Calculated properties

Crystal & Case & Theory & Remark & ¹H a_iso [MHz] & Weakest principal hyperfine coupling to the hydrogen-1 nucleus [MHz] & Middle eigenvalue of the ¹H hyperfine matrix (ordered by magnitude) [MHz] & Largest-magnitude principal value of the ¹H hyperfine tensor [MHz] \\
\hline
InGaZnO4 (amorphous, low density, 4.75 g/cm³) & H atom (neighbours Zn at 1.68 Å (which has 3 O), In at 2.13 Å (5 O); nearest O at 2.69 and 3.08 Å) at an O vacancy holding one H (charge 0; as H on metal; the missing O was bonded to 2 In and 1 Zn; nearest metals In at 2.1 Å, Zn at 2.2 Å, In at 2.4 Å, Ga at 3.1 Å and Ga at 3.8 Å) & r²SCAN & not checked against measurements; a learned potential made the glass; it may ionize in a larger cell; this form is never the stable one in HSE06 & 57.9 & 52.9 & 53.8 & 67.0 \\